DFT results

Formula & Space group & Case & Method & Remark & Result \\
\hline
Sc2SbS(100) & Pnma, #62 & 9.9 Å thick & DFT-PBEsol & - & N(E) within ~0.2 eV of E_F 0.540 states/eV per atom \\
La2ScTe2S2(100) & I4/mmm, #139 & 11.9 Å thick & DFT-r2SCAN & doubtful & N(E) within ~0.2 eV of E_F 0.474 states/eV per atom \\
Mg2Y3Au3Zn & Amm2, #38 & - & optB88-vdW & - & N(E) within ~0.2 eV of E_F 0.732 states/eV per atom \\
Pt2NiAg & R-3m & (11-20) surface, 6.8 Å film & DFT-PBEsol & - & N(E) within ~0.2 eV of E_F 1.263 states/eV per atom; spin polarisation in the vicinity of the Fermi level -52.26 %; maximum local spin moment 0.848 μ_B \\
TaMnGe(10-10) & P-62m, #189 & 16.7 Å thick & HSE12s & - & N(E) within ~0.2 eV of E_F 0.337 states/eV per atom; spin polarisation in the vicinity of the Fermi level 20.93 %; maximum local spin moment 4.066 μ_B \\
SrRuPF(100) & P4/nmm, #129 & 6.0 Å thick & DFT-HSE06 & - & N(E) within ~0.2 eV of E_F 0.196 states/eV per atom \\
Zr2Ge & P-62m, #189 & - & DFT-HSE06 & - & N(E) within ~0.2 eV of E_F 0.404 states/eV per atom \\
VRh3(0001) & P6_3/mmc, #194 & 10.7 Å thick & OFR2 & - & N(E) within ~0.2 eV of E_F 1.119 states/eV per atom \\
Fe3Co2Pt4Ni(110) & Pmm2, #25 & 4.3 Å thick & DFT-PBEsol & - & N(E) within ~0.2 eV of E_F 1.064 states/eV per atom; spin polarisation in the vicinity of the Fermi level -59.90 %; maximum local spin moment 3.066 μ_B \\
ZrTaSi(001) & I4/mmm, #139 & 7.3 Å thick & DFT-r2SCAN & doubtful & N(E) within ~0.2 eV of E_F 0.542 states/eV per atom \\
Ti2CO & - & slab model of the (110) surface, thickness ≈ 8 Å, V substituted for the outermost Ti & DFT-PBEsol & - & N(E) within ~0.2 eV of E_F 0.508 states/eV per atom; spin polarisation in the vicinity of the Fermi level -17.96 %; maximum local spin moment 0.399 μ_B \\
ZrTa2C3(001) & I4/mmm, #139 & 20.3 Å thick & DFT-r2SCAN & - & N(E) within ~0.2 eV of E_F 0.326 states/eV per atom \\
zirconium(I) chloride & P-3m1, #164 & 2D slab, 2-layer slab & r2SCAN+D3(BJ) & - & N(E) within ~0.2 eV of E_F 0.541 states/eV per atom \\
Au2CuSn4(001) & C2/m, #12 & 5.9 Å thick & DFT-r2SCAN & - & N(E) within ~0.2 eV of E_F 0.381 states/eV per atom \\
CrB4 & Pnnm & (001) surface, 4.2 Å film & BEEF-vdW & - & N(E) within ~0.2 eV of E_F 0.430 states/eV per atom; spin polarisation in the vicinity of the Fermi level -10.33 %; maximum local spin moment 1.305 μ_B \\
HfPdAgIn(110) & F-43m, #216 & 9.3 Å thick & DFT-PBEsol & - & N(E) within ~0.2 eV of E_F 0.681 states/eV per atom \\
RuPt3 & - & (110) film, about 10 Å thick ({100} on the underlying cubic axes), with Au for the outermost Pt & DFT-HSE06 & - & N(E) within ~0.2 eV of E_F 0.504 states/eV per atom; spin polarisation in the vicinity of the Fermi level -2.92 %; maximum local spin moment 2.265 μ_B \\
PtCu & Pmc21 & (110) surface, 11.4 Å film & r2SCAN+SOC & - & N(E) within ~0.2 eV of E_F 0.739 states/eV per atom \\
HfTi3C2N2 & P4mm, #99 & - & DFT-HSE06 & - & N(E) within ~0.2 eV of E_F 0.213 states/eV per atom \\
YGe(001) & I4_1/amd, #141 & 5.3 Å thick & MVS & doubtful & N(E) within ~0.2 eV of E_F 0.552 states/eV per atom \\
PdAg5(100) & Cmmm, #65 & 4.0 Å thick & DFT-PBEsol & doubtful & N(E) within ~0.2 eV of E_F 0.316 states/eV per atom \\
Ti2WMoC4 & R3m & (11-20) surface, 4.6 Å film & r2SCAN+rVV10+SOC & - & N(E) within ~0.2 eV of E_F 0.442 states/eV per atom \\
Hf2PSe(11-20) & R3m, #160 & 5.4 Å thick & r2SCAN+rVV10 & - & N(E) within ~0.2 eV of E_F 0.436 states/eV per atom \\
Pt2Sn(100) & I4/mmm, #139 & 3.9 Å thick & DFT-HSE06 & - & N(E) within ~0.2 eV of E_F 0.354 states/eV per atom \\
Nb2Mo(001) & I4/mmm, #139 & 4.9 Å thick & DFT-PBEsol & - & N(E) within ~0.2 eV of E_F 0.858 states/eV per atom \\
dimagnesium silicide(10-10) & P-62m, #189 & 12.2 Å thick & r2SCAN+rVV10 & - & N(E) within ~0.2 eV of E_F 0.224 states/eV per atom \\
Hf2Se3 & P2_1/m, #11 & - & OFR2 & - & N(E) within ~0.2 eV of E_F 0.254 states/eV per atom \\
CaYIr & - & (110) film, about 7 Å thick, with La for the outermost Ca & DFT-r2SCAN & - & N(E) within ~0.2 eV of E_F 1.123 states/eV per atom \\
ZrTiMoPd & F-43m & (110) surface, 6.8 Å film & DFT-PBEsol & - & N(E) within ~0.2 eV of E_F 0.999 states/eV per atom \\
SrPd2Au4(100) & I4/mmm, #139 & 3.5 Å thick & r2SCAN+SOC & - & N(E) within ~0.2 eV of E_F 0.650 states/eV per atom \\
Ca3Zn4 & Immm, #71 & - & DFT-r2SCAN & - & N(E) within ~0.2 eV of E_F 0.705 states/eV per atom \\
MgSc2O(11-20) & R3m, #160 & 6.4 Å thick & DFT-r2SCAN & - & N(E) within ~0.2 eV of E_F 0.863 states/eV per atom \\